Simulation summary

With HISS, we obtain for Na₂MnGeS₄ in #82 (remark: doubtful) a directional harmonic mean hole mass ⟨1/mh*⟩⁻¹ of 1.868 mₑ.
With DFT-r2SCAN, we obtain for Ga₂AlSb₃ in #20 a V/N of 29.1 Å³/atom.
Calculations on In₂Ga₃AlP₆ in #115 with GFN1-xTB (tight binding) yield a V/N of 23.3 Å³/atom.
With r²SCANh+SOC, we obtain for Mg4Se3Te in Cm (+0.5% uniaxial strain along [010]) a computed Eg of 3.05 eV.